Crystal & Symmetry & Case & Theory & Remark & Highest phonon wavenumber at q = 0 (without LO–TO splitting) [cm⁻¹] \\
\hline
AuF$_4$Sc & R$\bar{3}$m & - & PET-MAD-S 1.6+D3(BJ) (machine-learned potential) & without LO-TO splitting & 494 \\
D022 NbAl3 & I4/mmm & +3.6% uniaxial strain along [001], other dimensions held & DFT-PBEsol & without LO-TO splitting & 355 \\